Calculated properties

Formula  Space group  Case  Theory  Remark  Result
Na3TeH  Pm-3m  Bi_Te defect, sublattice concentration 1/8  v2-sregTM  -  net μ_spin per cell 0.996 Bohr magnetons; largest local magnetic moment (spin contribution) 0.339 Bohr magnetons
MgZrRuRh  F-43m  Fe_Rh defect, sublattice concentration 1/8  DFT-PBEsol  doubtful  net μ_spin per cell 1.74 Bohr magnetons